{"formula": "Al₂GeI₂", "case": "2D slab, two layers, turned 180°, I over Al", "xc": "PBE+D3(BJ)", "cell length a [Å]": 3.875, "⟨dNN⟩ [Å]": 2.741, "height difference Δz between the highest and lowest atoms [Å]": 16.46, "interlayer separation d (center to center) [Å]": 9.973}
{"formula": "RbLaHfZrO6", "sg": "Amm2", "case": "2 + 2 superlattice", "xc": "PBE", "mh* (harmonic average over directions) [m0]": 1.473}
{"formula": "Ga₃AsSb₂", "sg": "P3m1, trigonal", "xc": "HSE06", "calculated band gap [eV]": 0.00}
{"formula": "Mg2RbAgF6", "sg": "P4/mmm", "case": "1 + 1 superlattice", "xc": "PET-MAD-S 1.6+D3(BJ) (machine-learned potential)", "compression modulus [GPa]": 87}